Within PBEsol, the band of the bend of CH bonded to two C and Ru (the 2nd highest in wavenumber of 6 such; one mode per cell) at the reacting site after the step O-H* + RuCpEt(CO)2 → O-Ru(C5H5)(CO)2* + C2H6 on α-cristobalite SiO2(101) with 4.9 single silanols per nm² (1.6 nm² cell) (remark: such values missed their lab check in r2SCAN+rVV10; the product may have lower forms) is found to have a band position (harmonic approximation) of 1225 cm⁻¹.